Computed values

We ran linear response in PBEsol on V2TiC3 (space group C2/m) and found that its electron-phonon mass enhancement parameter λ is 0.60. We ran linear response in PBEsol on AlMn3Ti2 (space group P63/mmc) and found that its electron-phonon mass enhancement parameter λ is 0.38. We ran linear response in PBEsol on L12 Ni3Ge and found that its electron-phonon mass enhancement parameter λ is 0.11. When Pd2CoTe2 (space group C2) is calculated with linear response in PBEsol, the electron-phonon mass enhancement parameter λ is 0.39. When SnCoTh (space group P-62m) is calculated with linear response in PBEsol, the electron-phonon mass enhancement parameter λ is 0.17. We ran linear response in PBEsol on Ru2Mn (space group Cmcm) and found that its electron-phonon mass enhancement parameter λ is 0.51.